Simulation summary

crystal & space group & system & theory & remark & result \\
\hline
Ti2AlN & P63/mmc & +0.5% biaxial strain in the (0001) plane & optB86b-vdW & - & density of states within about 0.2 eV of the Fermi level 0.475 states/eV per atom; energy relative to the unstrained cell 0.574 meV/atom; mean in-plane stress, positive in tension 1.622 GPa \\
ordered GaP$_{0.5}$Sb$_{0.5}$ & R3m, #160 & under uniaxial strain of +2.4% in the [0001] direction & r²SCAN & - & density of states within about 0.2 eV of the Fermi level 0.021 states/eV per atom; energy relative to the unstrained cell 5.636 meV/atom; uniaxial stress, positive in tension 3.064 GPa \\
ZrRuIrSi2 & I-4m2 & on the lattice of ZrRuCoSi2 & r²SCAN-L & - & density of states within about 0.2 eV of the Fermi level 0.453 states/eV per atom \\
intermetallic Sr$_2$AuZn & Amm2, #38 & - & vdW-DF2 & doubtful: it relaxed to a cell whose proportions differ from the given one's by over 8% & density of states within about 0.2 eV of the Fermi level 0.629 states/eV per atom; mean Fermi velocity 4.256 10⁵ m/s \\
intermetallic CoNi$_5$ & P4/mmm, #123 & under uniaxial strain of -0.8% in the [110] direction & GGA-PBEsol & - & density of states within about 0.2 eV of the Fermi level 1.366 states/eV per atom; spin polarisation near the Fermi level -75.51 %; largest spin moment on one atom 1.711 μB; energy relative to the unstrained cell 0.382 meV/atom; uniaxial stress, positive in tension -1.494 GPa \\
MnP-type PtGe & - & -0.75% biaxial strain parallel to (100) & r²SCAN+SOC & - & density of states within about 0.2 eV of the Fermi level 0.235 states/eV per atom; energy relative to the unstrained cell 1.152 meV/atom; mean in-plane stress, positive in tension -1.550 GPa \\
intermetallic TiMo$_2$Al & Ama2, #40 & - & SCAN & - & density of states within about 0.2 eV of the Fermi level 0.998 states/eV per atom \\
ZrMoGeS6 & P3m1 & - & HSE06 & - & density of states within about 0.2 eV of the Fermi level 0.108 states/eV per atom \\